| compound | case | functional | remark | reaction energy of the conversion [eV] |
|---|---|---|---|---|
| clean MgO(100) | reaction Mg* + BBr3(g) → [1 B in Mg's place, with 1 Br adsorbed]* + MgBr2(g) at a top Mg atom (originally bonded to 5 O), cell area 1.41 nm² | ωB97M-V//r2SCAN+rVV10 | not checked against measurements | -0.04 |
| bare bixbyite Y2O3(111) | reaction Y* + ZrCl4(g) → [1 Zr in Y's place, with 1 Cl adsorbed]* + YCl3(g) at a top Y atom (originally bonded to 5 O), 1.94 nm² cell | ωB97M-V//r2SCAN+rVV10 | not checked against measurements | -2.20 |
| clean TiO2(110) (rutile) | reaction Ti* + TaCl5(g) → [1 Ta in Ti's place, with 1 Cl adsorbed]* + TiCl4(g) at a top Ti atom (originally bonded to 5 O), cell area 1.15 nm² | r2SCAN+rVV10 | not checked against measurements; sensitive to the slab's thickness | -1.06 |